Relaxed structures from a DFT study of Si on As's site at the As core of the 30° Shockley partial in AlAs (F-43m)

They can include metastable forms and reference structures, such as a clean host or a free molecule. Learned potentials proposed many of the starting structures, and made any amorphous part.

The defect in the dipole's cell (Al288As287Si, charge -2, net moment 1 μB), relaxed in r2SCAN:
576
Lattice="21.4726 -19.6914 0.9582 20.3661 19.6914 -0.876 0 0 16.0645" pbc="T T T"
As 12.511 9.418 -0.379
Al 14.848 10.228 -0.256
Al 28.773 10.244 -0.311
As 17.218 6.141 -0.208
As 24.188 6.133 -0.177
Al 19.54 6.952 -0.175
Al 26.5 6.95 -0.231
As 19.515 9.41 -0.187
As 26.468 9.404 -0.233
Al 21.836 10.227 -0.181
As 14.875 12.692 -0.229
Al 17.209 13.509 -0.152
Al 24.155 13.507 -0.171
Al 24.257 3.677 -0.121
As 21.838 12.685 -0.144
As 17.271 15.968 -0.062
As 24.179 15.962 -0.094
Al 15.231 0.406 0.022
Al 22.074 0.4 0.024
Al 19.605 16.805 -0.037
As 12.998 -0.456 0.096
Al 26.906 -2.862 0.221
Al 12.997 -2.915 0.27
As 29.34 -6.95 0.381
As 31.69 -3.597 0.369
Al 10.752 -6.301 0.459
Al 31.67 -6.082 0.472
As 10.774 -3.906 0.473
As 8.406 -7.013 0.6
Al 6.122 -2.885 0.734
Al 34.046 -2.82 0.827
As 6.148 -0.421 0.884
Al 3.915 0.434 0.963
As 41.256 -0.423 1.071
Al 38.966 0.411 1.133
As 34.209 -0.376 1.226
As 4.234 2.885 1.213
Al 6.607 3.669 1.295
As 6.654 6.142 1.377
Al 34.544 3.749 1.478
As 34.586 6.196 1.515
As 32.235 3.021 1.635
Al 9.001 6.931 1.55
Al 11.345 10.265 1.606
As 11.453 2.821 1.655
As 13.712 6.145 1.704
Al 29.955 7.012 1.658
As 29.94 9.453 1.678
Si 9.591 -0.607 1.753
Al 13.758 3.679 1.777
Al 27.723 3.684 1.828
As 20.709 6.134 1.841
As 27.663 6.144 1.771
Al 23.025 6.95 1.832
Al 16.039 6.957 1.787
As 16.025 9.418 1.765
As 22.993 9.405 1.823
Al 18.352 10.231 1.82
Al 25.309 10.222 1.784
As 25.3 12.671 1.818
As 30.079 -0.429 1.919
As 18.462 2.862 1.886
As 25.42 2.859 1.892
Al 20.775 3.677 1.899
As 18.366 12.691 1.857
Al 20.691 13.512 1.875
Al 23.064 16.807 1.939
As 23.257 -0.421 2.037
Al 11.744 0.369 2.029
Al 18.617 0.407 2.043
Al 25.561 0.403 2.003
As 20.74 15.971 1.962
As 16.328 -0.416 2.079
As 18.753 -16.816 2.21
Al 21.071 -15.987 2.174
As 21.142 -13.525 2.249
Al 21.137 -6.148 2.25
As 21.08 -3.691 2.179
Al 16.434 -2.873 2.201
Al 23.395 -2.875 2.182
Al 16.527 -12.688 2.309
Al 23.468 -12.707 2.259
As 16.532 -10.234 2.333
As 23.49 -10.245 2.284
Al 18.844 -9.42 2.286
Al 25.819 -9.431 2.328
As 18.823 -6.963 2.268
As 25.811 -6.969 2.296
Al 14.181 -6.162 2.342
As 14.143 -3.709 2.292
As 28.097 -3.689 2.27
Al 30.42 -2.831 2.306
Al 32.211 0.669 2.303
Al 28.139 -6.148 2.366
Al 9.57 -2.95 2.396
As 30.494 -10.276 2.465
Al 11.9 -9.457 2.46
As 11.89 -7.022 2.485
As 32.839 -6.945 2.512
Al 7.243 -6.197 2.622
Al 35.183 -6.159 2.727
As 7.262 -3.766 2.685
As 35.238 -3.698 2.816
Al 7.577 0.381 2.766
Al 37.593 -2.886 2.913
As 2.819 -0.42 2.974
Al 0.54 0.419 3.033
As 37.811 -0.431 3.12
Al 35.512 0.372 3.219
As 7.811 2.828 3.292
As 35.662 2.854 3.447
Al 33.433 7 3.543
Al 10.185 3.586 3.59
As 10.182 6.08 3.584
As 12.514 9.42 3.638
Al 31.143 3.827 3.676
As 31.103 6.259 3.664
Al 12.509 6.94 3.688
Al 28.782 10.254 3.703
As 14.954 2.86 3.822
As 28.887 2.86 3.825
As 17.216 6.138 3.809
As 24.193 6.137 3.838
Al 19.539 6.952 3.843
Al 26.503 6.963 3.783
As 19.518 9.411 3.829
As 26.473 9.416 3.782
Al 14.848 10.235 3.762
Al 21.84 10.231 3.836
As 14.869 12.702 3.79
Al 24.17 13.518 3.841
As 21.948 2.859 3.918
Al 17.275 3.677 3.876
Al 24.254 3.679 3.893
As 21.85 12.691 3.871
Al 17.204 13.512 3.868
As 24.22 15.977 3.917
As 26.689 -0.421 4.045
Al 22.09 0.403 4.034
Al 28.992 0.383 3.963
As 17.26 15.972 3.964
Al 19.594 16.805 3.983
As 12.825 -0.429 4.125
As 19.795 -0.417 4.054
Al 15.117 0.405 4.057
As 22.218 -16.81 4.174
Al 17.598 -15.994 4.233
Al 24.556 -15.987 4.186
As 17.605 -3.693 4.211
As 24.575 -3.696 4.212
Al 19.908 -2.873 4.178
Al 26.896 -2.868 4.246
As 17.668 -13.529 4.302
As 24.627 -13.522 4.268
Al 19.984 -12.706 4.265
Al 26.966 -12.714 4.334
As 20.001 -10.244 4.292
As 26.996 -10.244 4.348
Al 22.322 -9.427 4.289
As 15.352 -6.971 4.341
As 22.306 -6.967 4.267
Al 24.63 -6.154 4.291
Al 17.657 -6.148 4.277
Al 12.952 -2.881 4.284
As 13.069 -10.252 4.446
Al 15.373 -9.422 4.352
As 29.344 -6.947 4.397
As 31.705 -3.588 4.381
Al 29.332 -9.427 4.451
Al 10.707 -6.159 4.477
Al 31.674 -6.079 4.486
As 10.663 -3.707 4.467
As 8.402 -6.994 4.613
Al 6.181 -2.879 4.724
Al 34.083 -2.851 4.83
As 6.38 -0.414 4.816
Al 4.077 0.411 4.943
Al 32.279 0.668 4.891
As 41.21 -0.422 5.102
Al 38.917 0.412 5.17
As 4.262 2.874 5.22
As 34.416 -0.444 5.262
Al 6.623 3.672 5.286
As 6.662 6.143 5.387
Al 34.567 3.755 5.478
As 34.594 6.201 5.532
Al 9.008 6.929 5.561
Al 11.346 10.266 5.622
As 11.412 2.806 5.677
As 32.278 2.999 5.655
As 13.7 6.128 5.722
Al 29.95 7.024 5.689
As 29.938 9.463 5.701
Al 13.739 3.657 5.797
Al 27.714 3.69 5.817
As 27.66 6.149 5.784
Al 16.03 6.947 5.802
Al 23.027 6.951 5.847
As 16.022 9.411 5.778
As 22.996 9.408 5.839
Al 18.35 10.228 5.834
Al 25.312 10.226 5.801
As 25.304 12.678 5.838
As 18.464 2.863 5.903
As 25.412 2.861 5.906
Al 20.777 3.677 5.916
As 20.711 6.135 5.857
As 18.37 12.688 5.87
Al 20.695 13.513 5.887
Al 23.077 16.813 5.943
As 30.275 -0.363 5.961
Al 18.617 0.407 6.041
Al 25.528 0.404 6.033
As 20.751 15.972 5.969
As 16.328 -0.417 6.06
As 23.233 -0.423 6.064
Al 11.653 0.377 6.132
As 18.742 -16.816 6.228
Al 21.064 -15.987 6.191
As 21.076 -3.692 6.201
Al 16.426 -2.872 6.207
Al 23.39 -2.877 6.201
As 21.14 -13.525 6.266
Al 16.533 -12.684 6.325
Al 23.466 -12.703 6.275
As 23.493 -10.24 6.299
Al 18.845 -9.418 6.305
Al 25.823 -9.426 6.345
As 18.821 -6.962 6.288
As 25.82 -6.961 6.312
Al 14.179 -6.157 6.349
Al 21.135 -6.148 6.269
As 14.132 -3.705 6.284
As 28.122 -3.667 6.283
Al 30.45 -2.794 6.318
As 16.533 -10.231 6.353
Al 28.151 -6.133 6.381
As 30.497 -10.279 6.481
Al 11.895 -9.443 6.455
As 11.881 -7.003 6.454
As 32.836 -6.944 6.529
Al 7.247 -6.189 6.643
Al 9.563 -2.968 6.562
As 7.25 -3.75 6.722
Al 35.179 -6.158 6.754
As 35.226 -3.696 6.858
Al 37.579 -2.879 6.94
As 9.597 -0.588 6.936
As 2.867 -0.412 6.931
Al 7.427 0.403 6.929
Al 0.576 0.417 7.012
As 37.762 -0.42 7.177
Al 35.464 0.433 7.305
As 7.786 2.843 7.311
As 35.662 2.891 7.474
Al 10.171 3.581 7.623
As 10.175 6.076 7.604
Al 33.428 7.006 7.556
Al 31.12 3.763 7.667
As 31.112 6.213 7.67
Al 12.504 6.936 7.705
As 12.512 9.417 7.653
Al 28.773 10.255 7.721
As 14.959 2.856 7.838
As 28.853 2.885 7.83
As 17.216 6.14 7.824
Al 26.5 6.955 7.801
As 19.517 9.411 7.846
As 26.469 9.409 7.8
Al 14.849 10.228 7.777
As 14.877 12.693 7.804
Al 29.027 0.436 7.913
As 21.947 2.857 7.937
Al 17.274 3.681 7.89
Al 24.256 3.678 7.912
As 24.189 6.135 7.856
Al 19.539 6.952 7.858
Al 21.838 10.23 7.851
As 21.843 12.689 7.889
Al 17.211 13.51 7.88
Al 24.162 13.514 7.859
As 24.195 15.971 7.936
As 26.727 -0.411 8.031
As 17.275 15.969 7.97
Al 19.611 16.805 7.994
As 12.929 -0.438 8.124
As 19.765 -0.416 8.077
Al 15.187 0.401 8.067
Al 22.068 0.401 8.059
As 22.227 -16.811 8.182
Al 24.565 -15.99 8.19
As 17.588 -3.688 8.228
As 24.584 -3.691 8.225
Al 19.895 -2.871 8.195
Al 17.606 -15.988 8.256
As 17.672 -13.525 8.32
As 24.631 -13.525 8.278
Al 19.987 -12.704 8.282
Al 26.97 -12.72 8.346
As 20.006 -10.243 8.307
Al 22.326 -9.426 8.305
As 22.312 -6.966 8.281
Al 17.647 -6.145 8.294
Al 24.635 -6.15 8.305
Al 12.978 -2.895 8.301
Al 26.907 -2.862 8.254
As 26.996 -10.249 8.363
Al 15.364 -9.418 8.369
As 15.337 -6.964 8.358
As 29.341 -6.952 8.414
As 31.691 -3.598 8.402
As 13.052 -10.234 8.459
Al 29.331 -9.431 8.465
Al 10.742 -6.25 8.5
Al 31.67 -6.083 8.505
As 10.737 -3.842 8.508
As 8.405 -6.999 8.631
Al 6.141 -2.871 8.754
Al 34.046 -2.82 8.859
As 6.216 -0.406 8.912
Al 3.961 0.426 8.989
As 41.269 -0.422 9.101
Al 38.975 0.41 9.164
As 4.239 2.882 9.243
As 34.207 -0.376 9.258
Al 6.608 3.667 9.313
As 6.656 6.14 9.408
Al 34.544 3.748 9.509
As 34.587 6.196 9.544
Al 9.004 6.925 9.581
Al 11.345 10.262 9.639
As 11.427 2.807 9.695
As 32.236 3.021 9.667
As 13.703 6.132 9.738
Al 29.956 7.016 9.69
As 29.939 9.459 9.71
Al 13.745 3.663 9.811
As 27.664 6.146 9.803
Al 16.032 6.949 9.819
As 16.021 9.412 9.797
Al 25.31 10.226 9.817
As 30.079 -0.429 9.95
As 18.456 2.861 9.92
As 25.421 2.86 9.924
Al 20.771 3.676 9.932
Al 27.724 3.686 9.859
As 20.707 6.134 9.873
Al 23.024 6.951 9.864
As 22.995 9.407 9.856
Al 18.35 10.228 9.852
As 18.367 12.689 9.889
As 25.303 12.678 9.852
Al 20.693 13.512 9.907
As 9.533 -0.598 10.027
Al 25.562 0.404 10.034
As 20.745 15.972 9.993
Al 23.072 16.809 9.97
As 16.299 -0.414 10.121
As 23.259 -0.421 10.067
Al 11.713 0.371 10.094
Al 18.598 0.406 10.077
As 18.757 -16.817 10.242
Al 21.075 -15.989 10.205
As 21.08 -3.692 10.209
Al 16.422 -2.87 10.235
Al 23.395 -2.876 10.213
As 21.144 -13.527 10.281
Al 16.528 -12.689 10.34
Al 23.47 -12.709 10.29
As 23.492 -10.246 10.315
Al 18.845 -9.42 10.317
As 18.823 -6.964 10.297
As 25.811 -6.97 10.328
Al 21.138 -6.148 10.281
As 14.127 -3.697 10.324
As 28.097 -3.689 10.302
Al 30.42 -2.831 10.338
Al 32.21 0.669 10.334
As 16.532 -10.234 10.362
Al 25.82 -9.432 10.36
Al 14.175 -6.152 10.377
Al 28.14 -6.148 10.398
As 30.496 -10.281 10.498
Al 11.895 -9.44 10.492
As 11.878 -6.997 10.521
As 32.839 -6.947 10.544
Al 9.56 -2.958 10.49
Al 7.246 -6.19 10.655
As 7.254 -3.751 10.725
Al 35.183 -6.16 10.76
As 35.239 -3.699 10.848
Al 37.594 -2.887 10.944
Al 7.516 0.392 10.899
As 2.843 -0.418 11.001
As 37.812 -0.432 11.148
Al 0.555 0.416 11.062
Al 35.513 0.372 11.248
As 7.8 2.833 11.327
As 35.663 2.854 11.477
Al 10.177 3.577 11.639
As 10.178 6.071 11.621
Al 33.434 6.998 11.57
Al 31.143 3.827 11.707
As 31.103 6.258 11.694
Al 12.505 6.932 11.723
As 12.511 9.414 11.671
Al 28.782 10.254 11.735
As 17.21 6.132 11.842
Al 26.503 6.963 11.815
As 26.473 9.417 11.814
Al 14.845 10.231 11.794
As 14.868 12.698 11.822
As 14.942 2.851 11.858
As 21.949 2.859 11.948
As 28.888 2.86 11.856
Al 17.267 3.671 11.91
Al 24.255 3.68 11.924
As 24.193 6.137 11.87
Al 19.535 6.948 11.875
As 19.515 9.408 11.861
Al 21.837 10.229 11.868
As 21.847 12.688 11.905
Al 17.203 13.51 11.899
Al 24.167 13.514 11.877
Al 28.992 0.383 11.995
As 17.258 15.971 11.995
As 24.212 15.974 11.956
Al 19.593 16.804 12.013
As 19.797 -0.419 12.077
As 26.69 -0.421 12.076
Al 15.086 0.397 12.108
Al 22.092 0.403 12.061
As 22.221 -16.811 12.206
Al 24.558 -15.988 12.216
As 17.605 -3.696 12.238
As 24.575 -3.697 12.243
Al 19.908 -2.874 12.207
As 12.771 -0.426 12.209
Al 17.599 -15.995 12.264
As 17.669 -13.53 12.332
As 24.628 -13.524 12.3
Al 19.985 -12.707 12.296
As 20.002 -10.245 12.322
Al 22.323 -9.428 12.319
As 22.307 -6.968 12.297
Al 24.63 -6.154 12.322
Al 17.659 -6.15 12.306
Al 12.95 -2.879 12.331
Al 26.896 -2.868 12.277
Al 26.967 -12.716 12.365
As 26.996 -10.245 12.38
Al 15.374 -9.423 12.381
As 15.353 -6.973 12.367
As 29.344 -6.948 12.429
As 31.704 -3.589 12.413
As 13.071 -10.255 12.468
Al 29.332 -9.428 12.482
Al 10.703 -6.153 12.531
Al 31.674 -6.079 12.518
As 8.4 -6.992 12.648
As 10.656 -3.691 12.554
Al 6.172 -2.892 12.775
Al 34.083 -2.851 12.861
As 6.354 -0.428 12.913
Al 32.279 0.668 12.922
Al 4.055 0.414 13.001
As 41.208 -0.422 13.125
Al 38.916 0.412 13.197
As 34.416 -0.443 13.292
As 4.255 2.875 13.258
Al 6.615 3.672 13.329
As 6.659 6.143 13.421
Al 34.567 3.753 13.508
As 34.595 6.2 13.56
Al 9.005 6.929 13.595
As 11.391 2.777 13.73
As 32.278 2.999 13.687
Al 29.95 7.019 13.72
As 29.938 9.458 13.731
Al 11.345 10.265 13.654
Al 13.727 3.64 13.836
Al 27.714 3.688 13.848
As 13.691 6.114 13.757
As 27.659 6.147 13.815
Al 16.024 6.939 13.835
As 16.017 9.405 13.811
Al 25.311 10.223 13.834
As 18.466 2.862 13.932
As 25.413 2.86 13.937
Al 20.778 3.677 13.947
As 20.711 6.134 13.888
Al 23.027 6.95 13.878
As 22.995 9.406 13.871
Al 18.346 10.223 13.867
As 18.365 12.684 13.901
As 25.301 12.674 13.873
Al 20.69 13.509 13.92
As 30.274 -0.363 13.993
As 20.741 15.969 14.002
Al 23.064 16.809 13.979
As 16.346 -0.423 14.08
As 23.235 -0.424 14.093
Al 18.63 0.407 14.065
Al 25.529 0.403 14.064
Al 21.064 -15.987 14.222
As 21.077 -3.693 14.23
Al 16.435 -2.878 14.237
Al 23.39 -2.877 14.232
As 18.742 -16.816 14.259
As 21.139 -13.524 14.297
Al 23.465 -12.703 14.307
As 23.492 -10.24 14.331
Al 18.846 -9.419 14.335
As 18.822 -6.964 14.318
As 25.82 -6.961 14.344
Al 21.136 -6.149 14.299
As 14.144 -3.716 14.314
As 28.122 -3.667 14.315
Al 30.45 -2.794 14.35
Al 11.624 0.356 14.279
Al 16.533 -12.686 14.355
As 16.534 -10.232 14.382
Al 25.822 -9.426 14.377
Al 14.186 -6.167 14.379
Al 28.15 -6.133 14.412
As 30.495 -10.278 14.513
Al 11.901 -9.463 14.481
As 11.894 -7.029 14.478
As 32.835 -6.945 14.561
Al 7.246 -6.2 14.681
Al 9.553 -2.981 14.672
Al 35.178 -6.158 14.785
As 7.242 -3.761 14.769
As 35.225 -3.696 14.889
Al 37.578 -2.879 14.971
As 2.834 -0.415 14.971
Al 0.552 0.42 15.044
Al 7.383 0.405 15.017
As 37.761 -0.42 15.205
As 9.552 -0.603 15.319
Al 35.463 0.434 15.335
As 7.779 2.845 15.352
As 35.661 2.892 15.506
As 10.172 6.082 15.638
Al 33.43 6.998 15.587
Al 10.171 3.591 15.673
Al 31.12 3.761 15.699
As 31.112 6.21 15.701
Al 12.503 6.937 15.739
Al 29.026 0.435 15.946
As 14.967 2.857 15.87
As 28.853 2.884 15.862
Al 17.28 3.683 15.921
As 21.948 2.857 15.968
As 19.773 -0.417 16.104
As 26.726 -0.412 16.063
As 22.22 -16.81 16.216
Al 24.558 -15.987 16.227
Al 19.901 -2.872 16.225
Al 17.605 -15.987 16.288
As 24.627 -13.523 16.311
Al 19.986 -12.704 16.314
As 20.005 -10.242 16.34
Al 22.325 -9.425 16.337
As 22.311 -6.965 16.314
Al 17.651 -6.148 16.325
Al 24.634 -6.15 16.337
As 17.596 -3.692 16.258
As 24.583 -3.691 16.257
As 17.67 -13.524 16.352
Al 26.967 -12.72 16.381
As 26.995 -10.248 16.395
Al 15.366 -9.424 16.399
As 15.343 -6.971 16.389
As 13.056 -10.245 16.489
Al 29.33 -9.429 16.497
